DFT results

formula	system	method	remark	segregation energy from a substitutional site in bulk Cu (negative if bound) [eV]
Ta at the fcc Cu Σ5 (210)[001] symmetric tilt GB	substituting for Cu 2.6 Å from the boundary plane, one solute atom per 0.86 nm²	r²SCAN	this method missed its lab check	-0.24